Calculated properties

amorphous H12Si108 (a-Si:H, 10 at.% H), reaction Si-Si + H2S → Si-SH + H-Si of one molecule with one Si-Si bond, at one 2.45 Å bond picked for a low product, with the attacked Si bonded to 1 H and 3 Si, and the leaving Si to 4 Si at angles of 109°, 119° and 122° to the bond | PBE0-D3(BJ) on r²SCAN+rVV10 geometries (remark: the same calculation in r2SCAN+rVV10 missed its lab check on reaction energies; a learned potential made the glass; some cells of the glass have a lower form; includes a settling of the glass itself) | energy of the product minus that of the free molecule plus the empty glass: -2.07 eV
SiCl3F/ZrSi2(021) (c < a < b setting, Si-terminated) | rev-vdW-DF2 | r(F–Si) within the adsorbate: 1.59 angstrom | r(Si–Cl) within the adsorbate: 2.03 angstrom
N on O's site with added F near the interface of amorphous HfO2 on amorphous In2O3, 5.5 Å into the amorphous In2O3 from interface 1 | DFT-r2SCAN (remark: one site in one model; includes a wider rearrangement of the stack; an unsure charge correction; not checked against measurements) | binding energy of F relative to a free F atom (positive if bound), charge state +4 before and after binding: 4.20 eV
adsorbate-free Ta(110), Si atom (in SiH2; bonded to 2 H, and to 3 Ta of the surface) of the adsorbed product of the step SiH2Cl* → SiH2* + Cl* (earlier: SiH2Cl2 dissociates at its bond to Cl), coverage = 0.81/nm2 | r²SCAN+rVV10 (remark: the product may have lower forms) | minimum Si–H bond length: 1.49 angstrom | maximum Si–H bond length: 1.65 angstrom | minimum Si–Ta bond distance to the substrate: 2.55 angstrom | longest Si–Ta bond length to the surface: 2.69 angstrom | height above the topmost non-hydrogen atom of the adsorbate-free surface: 1.9 angstrom
c-silicon, S_Si-Pt_Si, ground-state configuration in each charge state | DFT-HSE06 | ε(2+/+) − Ev: 0.29 eV | pressure dependence of the (+2/+1) level above EV, d(ET − EV)/dP: -3 meV/GPa | pressure coefficient of the depth of the (+2/+1) charge transition level below the conduction band edge: -14 meV/GPa
Si-Ge bond breaking by HF(aq) in SiGe modeled as a Si(OH)3-Ge(SiH3)3 cluster, associative attack at 1 molar etchant, with 3 more water molecules included explicitly | B3LYP-D4/C-PCM (remark: this method missed its lab check; ωB97M-V's barriers for Ge and SiGe are far above those from measured etch rates) | Gibbs free energy rise ΔG (25 °C, between the two barrier-defining points of ωB97M-V): 63.1 kJ/mol
amorphous Ga-Zn oxide (Ga:Zn = 5:1), Ga atom (bonded to 5 O; 2.82 Å from the defect) at interstitial H (charge -1; as a hydroxyl; nearest metals Zn at 2.5 Å, Ga at 2.5 Å, Ga at 2.5 Å, Ga at 2.6 Å and Ga at 2.8 Å) | LAK on r²SCAN geometries (remark: such values missed their lab check; a learned potential made the glass; metals trap two of the electrons; includes a lasting rearrangement of the glass) | ⁷¹Ga quadrupole coupling constant (C_Q): -16.3 MHz
NH2/NH-terminated β-Si3N4(0001) (6.0 NH2 nm⁻², 6.0 NH nm⁻²), loss peak (mostly the N-C stretch of CH2 bonded to C and N) in the infrared difference spectrum (after less before, reacting groups only, field normal to the surface, 20 cm-1 line width) of the step N-Hf(NH2)(NEtMe)2* + NH3 → N-Hf(NH2)2(NEtMe)* + HNEtMe (earlier: Hf(NEtMe)4 binds at N-H and loses NEtMe as HNEtMe, then NH3 replaces the grafted group's NEtMe with NH2, releasing HNEtMe), lateral cell size 1.5 nm² | r²SCAN+rVV10 (remark: not checked against measurements; the product may have lower forms) | IIR lost per cell (one line of equal height): 9.4 km/mol
(111) face of TiN with NH filling all positions of the missing next nitrogen layer, F atom (in F5W; bonded to W) of the adsorbed product of the step N-H* + WF6 → N-WF5* + HF, coverage = 1.08/nm2 | r²SCAN on r²SCAN+rVV10 geometries (remark: an idealized termination; the product may have lower forms) | net Bader charge of the fluorine atom in the ground state: -0.65 e
binding of C6H5O7³⁻ to [Mo(H2O)6]³⁺ in water to give [Mo(C6H5O7)(H2O)3] and 3 H2O, ligand, in any protonation state: citrate | ωB97M-V/SMD//B3LYP-D4 with 12 explicit outer waters (remark: this method missed its lab check; the method's mean absolute error on like measurements is 2.5 log units) | common logarithm of the equilibrium binding constant at 25 °C: 17.5 | standard free energy of reaction (ΔG°_r, 25 °C): -99.7 kJ/mol
(2×2)-O_hcp/Ru(0001) at θ_O = 0.25, C atom (bonded to 3 H and N; C-N 1.47 Å; one of 3 alike) of intact adsorbed SiH2(NMe2)2, coverage = 0.99/nm2 | r²SCAN+rVV10 (remark: at best metastable, as a reacted form is lower; a bond of the surface opens) | minimum C–H bond length: 1.09 angstrom | maximum C–H bond length: 1.10 angstrom | height above the topmost non-hydrogen atom of the adsorbate-free surface: 1.8 angstrom
vacant O site with 2 N occupying 2 adjacent O sites, near the amorphous SiO2/amorphous InGaZnO4 interface, at a depth of 2.2 Å in amorphous InGaZnO4 from interface 1 | HISS (remark: one site in one model; the same calculation in HSE06 missed its lab check) | (+2/+1) charge transition level above the VBM of amorphous InGaZnO4: 1.94 eV | (+1/0) charge transition level above the VBM of amorphous InGaZnO4: 2.18 eV
gallium(III) arsenide (space group F-43m), interstitial Ni at the Ga core of the Frank partial of vacancy type, 1/3⟨111⟩ partial dislocation, line along ⟨110⟩, fault in the (111) plane, core configuration of lowest energy found, periodic images of the defect 16.0 Å apart along the line | HSE06 on r²SCAN geometries (remark: the same calculation in r2SCAN missed its lab check in Si; includes the potential of a charged line, which depends on the cell) | segregation energy from the bulk (charge state 0) to the dislocation core (charge state +1), Fermi level at mid-gap, sign chosen so that positive means attraction: 0.90 eV | dislocation binding energy of the defect with charge +1, positive if attractive: 0.98 eV
dissociation of adsorbed SiHCl3 into adsorbed SiHCl2 and Cl on the I-covered, Si-terminated Mo3Si(110) surface (5.9 I nm⁻²), simulation cell of 1.35 nm² in the surface plane | RPBE//rev-vdW-DF2 (remark: the layer rearranges into a higher form than its reference, and a lower one may exist; only an estimate, as no saddle converged; the reactant is unbound in this method, so this means little) | intrinsic activation energy of the surface step, from the adsorbed reactant: 3.29 eV
a-In-Zn-O (cation ratio In:Zn = 1:3), O atom (neighbours Zn at 1.93 Å (which has 4 O), Zn at 1.97 Å (4 O), Zn at 1.98 Å (4 O), Zn at 2.40 Å (4 O); 2.7 Å from the defect) at an O vacancy holding one H (charge +1; as H on metal; the missing O was bonded to 4 Zn; nearest metals Zn at 1.9 Å, Zn at 2.0 Å, Zn at 2.0 Å, Zn at 3.0 Å and Zn at 3.5 Å) | DFT-r2SCAN (remark: such values missed their lab check; a learned potential made the glass) | ¹⁷O C_Q: 2.44 MHz | ηQ: 0.71
wz-GaN:Ca,Sn with 4.17% Ca and 4.17% Sn as percentages of all cation sites, relaxed lattice parameters and positions (zero stress), one Ga44Ca2Sn2N48 SQS, no configurational averaging | DFT-HSE06 (remark: not checked against measurements) | thickness-mode electromechanical coupling coefficient kt²: 2.1 %
reconstructed hydroxylated tetragonal SrTiO3(001), SrO-terminated, with OH bridging two Sr and lattice OH, after replacing 3.3 OH per nm² by F, lateral cell area of 1.21 nm² | r²SCAN+rVV10 | highest occupied state of the slab's upper half relative to the vacuum level: -6.11 eV | vacuum-referenced CBM projected on the upper half of the slab: -3.54 eV
the aqueous cleavage of the Mo-O bond of MoO2(OH)-OMoO2OH (a cluster model of MoO3) by H2SO4, 3 further explicit waters, etchant at 1 mol/L, its parts already together, a path on which the metal first binds the new group | r²SCAN-D4/SMD//B3LYP-D4 (remark: this method missed its lab check; the change with temperature is unreliable; the metal has fewer neighbors than in many solids, so may react far more easily than its film; the metal may hold too few waters; ωB97M-V's barriers on metals are below measured ones; forms with a further bridge, which can be much lower, were left out) | common logarithm of the transition-state theory (TST) rate per bond per second with 1 molar pre-associated etchant at 80 °C: 5.5 | common logarithm of the transition-state theory (TST) rate per bond per second with 1 molar pre-associated etchant at 160 °C: 4.8
wurtzite BeO (space group P63mc), Ag on Be's site | DFT-HSE06 | dNN(Ag–O) at q = +2: 1.95 angstrom | off-center displacement of Ag (charge state +2): 0.26 angstrom | dNN(Ag–O) at q = +1: 1.94 angstrom | off-center displacement of Ag (charge state +1): 0.21 angstrom | dNN(Ag–O) at q = 0: 2.00 angstrom | off-center displacement of Ag (charge state 0): 0.09 angstrom
loss of one H atom from adsorbed HCHO to the Ir(111) surface, leaving HCO* and H*, at a CH2CHCH2 precoverage of 2.9 per nm², simulation cell of 1.03 nm² in the surface plane | rev-vdW-DF2 (remark: not checked against measurements) | ΔEr (each adsorbed species calculated separately): -0.63 eV
zinc-blende ZnSe (space group F-43m), Sn on Zn's site, net spin 0 μB at charge +2 and 1 μB at charge +1 | HISS (remark: such values missed their lab check) | photoluminescence linewidth at 0 K for recombination of a conduction-band electron with the defect in charge state +2: 0.28 eV | emission linewidth at 0 K for hole capture by the +1 charge state: 0.25 eV
OH-terminated amorphous InGaZnO4 (6.9 OH nm⁻²), band of the bend of OH bonded to Ga (the higher in wavenumber of 2 such; one mode per cell) at the reacting site before the step O-GaMe2* + H2O → O-GaMe(OH)* + CH4 (earlier: GaMe3 binds at O-H and loses Me as CH4), lateral cell size 1.2 nm² | rev-vdW-DF2 (remark: such values missed their lab check in r2SCAN+rVV10; one small patch, and a learned potential made the glass) | harmonic vibrational frequency: 879 cm⁻¹
SiCl4 on the Si-terminated CoSi2(111) surface with a precoverage of 3.4 Cp per nm², simulation cell of 1.49 nm² in the surface plane | r²SCAN+rVV10//rev-vdW-DF2 (remark: the same calculation in rev-vdW-DF2 missed its lab check on clean surfaces; the search may have missed a lower arrangement of the layer; the clean surface's cell may differ in width) | ΔE_ads relative to the clean surface (positive = weaker adsorption): -0.04 eV
clean AlN(10-10), C atom (in C2H5; bonded to 2 H and C, and to Al of the surface) of reacted AlEt3 (split into C4H10Al (on Al and N) and C2H5 (on Al)), coverage = 1.08/nm2 | HSE06 ΔSCF on r²SCAN+rVV10 geometries (remark: not checked against measurements; other products may be lower) | ΔEB(C 1s) with C bonded to 2 H, C and Al in gas-phase AlEt3 as zero: -1.16 eV